orthorhombic TaNb11 in Immm, (001) slab, 4.9 Å thick film | vdW-DF2 (remark: doubtful: it includes the strain energy of another functional's geometry) | E_surf: 2.01 J/m²
tetragonal Pt3Ni5 in P4/mmm, (110) slab, 9.4 Å thick film | PBEsol | E_vac − EF: 5.35 eV
Al4P2AsSb in P3m1, (11-20) surface, 4.0 Å film | HSE06 | ionization potential: 6.06 eV
tetragonal MgIrZn2 in I4/mmm | MACE-MPA-0 (machine-learned potential) (remark: without LO-TO splitting) | highest-frequency Γ mode without LO–TO splitting: 266 cm^-1
rhombohedral Mg2Zn3STe4 in R3m, (11-20) slab, 6.4 Å thick film | LDA | computed Eg (direct): 2.131 eV
tetragonal Ti5MoBi2 in I4/mmm | HISS | mean density of states in a window of roughly ±0.4 eV centred on EF: 0.477 states/eV per atom
orthorhombic Ca6AuZn5 in Cmmm | PET-OMat-S (machine-learned potential) | frequency of the lowest Γ-point optical mode (negative values denote imaginary frequencies): 43.58 cm^-1
rhombohedral KLi2AsBr6 in R-3, (11-20) slab, 10.0 Å thick film | PBEsol | average nearest-neighbor distance ⟨dNN⟩: 2.615 Å | vertical distance between the film's topmost and bottommost nuclei: 9.197 Å | shortest interatomic distance: 2.453 Å
orthorhombic ZrO2 in Pca2_1, calcium replacing zirconium (Ca(Zr)), 25% Ca doping | PBEsol | net μ_spin per cell: 2 μB | highest spin moment of any atom: 0.525 μB
rhombohedral LiSnS2 in R-3m, (10-10) slab, 8.7 Å thick film | HSE06 | ionization potential: 5.40 eV
FeCo3Pt in P21/m | PET-OMat-S (machine-learned potential) | V/N: 12.1 Å³ per atom
TiPd in P4/mmm, (110) surface, 9.9 Å film | SCAN+rVV10 (remark: doubtful: it includes the strain energy of another functional's geometry) | E_surf: 2.29 J/m²
trigonal Au3In4Bi3 in P3m1 | PBEsol (remark: without LO-TO splitting) | highest-frequency Γ mode without LO–TO splitting: 145 cm^-1
La3YIn4 in P4/mmm, neutral In-on-La antisite (8-fold site), 32-atom cell | r2SCAN+SOC | mean density of states in a window of roughly ±0.4 eV centred on EF: 0.686 states/eV per atom
monoclinic CdPSe2S in C2/m | LDA+SOC (remark: doubtful) | direction-averaged hole mass mh (harmonic mean): 0.700 m_e
hexagonal AgCuO2 in P6_3/mmc, neutral oxygen vacancy (V(O)), relative to the pure elements, supercell of 32 atoms | r2SCAN+rVV10 (remark: doubtful: it includes the strain energy of another functional's geometry) | formation energy E_f: 1.96 eV
trigonal TiSnTaSe6 in P3m1, arsenic replacing selenium (As(Se)) (site 6 of 6), substitution level 1/24 | HISS | mean density of states in a window of roughly ±0.4 eV centred on EF: 0.209 states/eV per atom
cubic Te in Pm-3m, (111) slab, 9.1 Å thick film | r2SCAN (remark: doubtful) | mean density of states in a window of roughly ±0.2 eV centred on EF: 0.695 states/eV per atom
trigonal Be2HgZnTe4 in P3m1, antimony replacing tellurium (Sb(Te)) (next to 1 Be and 3 Zn), substitution level 1/16 | r2SCAN+D3(BJ)-ATM+SOC (remark: doubtful: it includes the strain energy of another functional's geometry) | substitutional energy: 1.24 eV
monoclinic CsCuCdSeS in C2/m | PBEsol | Voigt–Reuss–Hill shear modulus: 7.52 GPa | isotropic Young's modulus in the Voigt–Reuss–Hill (VRH) scheme: 20.15 GPa | highest zone-center phonon frequency of the computed cell: 396.4 cm^-1 | Poisson's ratio νH in the Hill approximation: 0.340 | aggregate compressional wave velocity VP: 2.466 km/s | transverse acoustic velocity vT in polycrystalline form: 1.215 km/s
Sc2Ni6Si in P-3m1 | PBEsol | computed VBM–CBM gap: 0.00 eV
orthorhombic TeS in P2_12_12_1, neutral sulfur-on-tellurium antisite (S(Te)) (site 2 of 2), 32-atom simulation cell, S-rich chemical potentials | PET-OMat-S+D3(BJ) (machine-learned potential) | formation energy E_f: -0.09 eV
V2Fe3Si in P63/mmc | MACE-MPA-0 (machine-learned potential) | Voigt–Reuss–Hill shear modulus: 80.12 GPa | isotropic Young's modulus in the Voigt–Reuss–Hill (VRH) scheme: 211.0 GPa | stiffness matrix element C11: 348.9 GPa | stiffness matrix element C12: 137.8 GPa | stiffness matrix element C13: 112.7 GPa | stiffness matrix element C33: 308.1 GPa
NbVMn2 in P4/mmm | r2SCAN (remark: doubtful) | average Fermi velocity: 4.700 10⁵ m/s